According to r2SCAN+rVV10, Br-covered Rh(100) at a coverage of 10.5 Br atoms/nm², starting from the clean surface (in-plane supercell area: 1.15 nm2) (remark: a rebuilt layer, which a real surface needn't reach; from a provisional projection; its electronic state is in doubt; r2SCAN+rVV10's magnetism here may be an artefact) has a mean Br-Rh ICOHP (added Br bonded to 4 Rh) of -1.53 eV and a mean Br-Rh bond order ICOBI (added Br bonded to 4 Rh) of 0.23.